DFT results

w-BN (P63mc), applied [1-100]–[11-20] shear of +1.12% / DFT-LDA / strain energy 0.951 meV atom⁻¹ / shearing stress (τ) 4.718 GPa
Ba1 P2 Ta2 (I4/mmm) / HSE06 hybrid DFT / volume 22 Å³/atom